First-principles data

crystal	space group	functional	E_form [eV atom⁻¹]
Y₂LuScO₆	P2₁/c	SevenNet-l3i5+D3(BJ) (machine-learned potential)	-3.64
RuPt2Au	R-3m	r²SCAN	0.06